Within the study of doping limits (r2SCAN+rVV10, against HSE06's band edges), pyrite-type CdS₂ is found to have a p-type dopability limit above the valence band edge of -0.82 eV and a CBM energy minus n-type Fermi-level pinning energy of 1.19 eV.

orthorhombic InAlSb₂ (space group #26) was studied in the study of doping limits (r2SCAN+rVV10, against HSE06's band edges), where its p-type dopability limit above the valence band edge equals -0.79 eV and its CBM energy minus n-type Fermi-level pinning energy equals -0.11 eV.

Within the study of doping limits (r2SCAN, against HSE06's band edges), hexagonal Zn₂Mo₃O₈ (space group #186) is found to have a p-type dopability limit above the valence band edge of 0.73 eV and a CBM energy minus n-type Fermi-level pinning energy of -0.07 eV.

Within the study of doping limits (r2SCAN+rVV10, against HSE06's band edges), rhombohedral CdZnS₂ (space group #155) is found to have a p-type dopability limit above the valence band edge of -0.36 eV and a CBM energy minus n-type Fermi-level pinning energy of -0.05 eV.